Computed values

[LAK] Zr₈AgAuIn₂ (#12) (remark: doubtful: it includes the strain energy of another functional's geometry): energy relative to the composition-weighted average of Zr₄AgIn and Zr₄AuIn in their Cmmm forms = 0.993 meV atom⁻¹